Calculated properties

According to ωB97X-D3(BJ), the gas-phase oxidative-addition pathway from Ru(CO)$_3$ + GeH$_4$ to RuH(GeH$_3$)(CO)$_3$ has a Ge···H distance for the cleaved bond in the product of 2.88 Å, a residual Ge···H Mayer bond order in the product after cleavage of that bond of 0.00, a r(Ru–Ge) for the bond formed in the product of 2.49 Å, a Ru–Ge Mayer bond order in the product (new bond) of 0.71, a r(Ru–H) for the bond formed in the product of 1.54 Å and a Ru–H Mayer bond order in the product (new bond) of 0.90.
At the B3LYP-D4/C-PCM level, the transition state in the aqueous cleavage of the Ge-H bond of GeH3-H by acid hydrolysis with H3O⁺ (3 further explicit waters, etchant at 1 mol/L, direct path with no adduct; at this point: Ge-O forms, Ge-H breaks and 2 H transfers) shows a Ge–H distance to the leaving group of 1.791 Å, an unsigned wavenumber of the imaginary mode of 809 cm⁻¹, an internuclear distance of the nascent Ge–O bond of 2.259 Å and a ∠(incoming group···central atom–leaving group) of 177 °.
At the B3LYP-D4/C-PCM level, the intermediate in the aqueous cleavage of the Ge-H bond of GeH(GeH3)2-H (a cluster model of germanium) by NH2O⁻ (3 further explicit waters, etchant at 1 mol/L, associative path; at this point: adduct) shows a Ge–H distance to the leaving group of 1.549 Å, a Ge–O distance to the incoming group of 2.270 Å and an angle between the newly formed bond and the leaving-group bond of 82 °.
According to B3LYP-D4/C-PCM, the transition state in the aqueous oxidation of the Ge-H bond of GeH2(SiH3)-H (a cluster model of SiGe) by H2O2 with HF (3 further explicit waters, etchant at 1 mol/L, its parts already together, one-step oxidation; at this point: Ge-O forms, H-O forms, Ge-H breaks, O-O breaks and H transfer) has a Ge–H distance to the leaving group of 1.647 Å, an unsigned wavenumber of the imaginary mode of 980 cm⁻¹, an internuclear distance of the nascent Ge–O bond of 2.974 Å and a ∠(incoming group···central atom–leaving group) of 9 °.